{"compound": "ZnAl2SiN4", "space_group": "I-42m, tetragonal", "system": "temperature: 300", "method": "HSE06", "lattice thermal conductivity along c at 300 K by the Boltzmann equation in HSE06 [W/(m K)]": 72.08}
{"compound": "Li6C3Cl2", "space_group": "P21/c, monoclinic", "system": "temperature: 300", "method": "HSE06", "lattice thermal conductivity along c at 300 K by the Boltzmann equation in HSE06 [W/(m K)]": 1.99}
{"compound": "K3CuO3", "space_group": "P-1, triclinic", "system": "temperature: 300", "method": "HSE06", "lattice thermal conductivity along c at 300 K by the Boltzmann equation in HSE06 [W/(m K)]": 1.48}
{"compound": "rhombohedral LaAlO3", "space_group": "R-3c, rhombohedral", "system": "temperature: 300", "experimental value": "thermal conductivity = 0.32 W/(cm K) (single crystal, substrate at superconducting YBCO bolometer operating temperature)", "method": "HSE06", "lattice thermal conductivity along c at 300 K by the Boltzmann equation in HSE06 [W/(m K)]": 10.42}
{"compound": "MgAlAsSe", "space_group": "Pmm2, orthorhombic", "system": "temperature: 300", "method": "HSE06", "lattice thermal conductivity along c at 300 K by the Boltzmann equation in HSE06 [W/(m K)]": 15.22}
{"compound": "B6O", "space_group": "R-3m", "system": "temperature: 300, grain: 20", "method": "HSE06", "lattice thermal conductivity along c at 300 K by the Boltzmann equation in HSE06 [W/(m K)]": 213.03}
{"compound": "MgPtO3", "space_group": "R3c, rhombohedral", "system": "temperature: 300", "method": "HSE06", "lattice thermal conductivity along c at 300 K by the Boltzmann equation in HSE06 [W/(m K)]": 48.46}
{"compound": "BeH2", "space_group": "I-42d, tetragonal", "system": "temperature: 300", "method": "HSE06", "lattice thermal conductivity along c at 300 K by the Boltzmann equation in HSE06 [W/(m K)]": 15.01}
{"compound": "HfSnO4", "space_group": "Cmmm, orthorhombic", "system": "temperature: 300, grain: 20", "method": "HSE06", "lattice thermal conductivity along c at 300 K by the Boltzmann equation in HSE06 [W/(m K)]": 48.32}
{"compound": "LiGeBS4", "space_group": "I-4, tetragonal", "system": "temperature: 300, grain: 20", "method": "HSE06", "lattice thermal conductivity along c at 300 K by the Boltzmann equation in HSE06 [W/(m K)]": 14.12}
{"compound": "wurtzite ZnS", "system": "temperature: 300", "experimental value": "ZnS (phase not stated): thermal conductivity = 0.27 W/(cm K) (300 K, pulse method)", "method": "HSE06", "lattice thermal conductivity along c at 300 K by the Boltzmann equation in HSE06 [W/(m K)]": 36.97}
{"compound": "CuAu-ordered GaAlN2", "space_group": "P-4m2, tetragonal", "system": "temperature: 300", "method": "HSE06", "lattice thermal conductivity along c at 300 K by the Boltzmann equation in HSE06 [W/(m K)]": 122.83}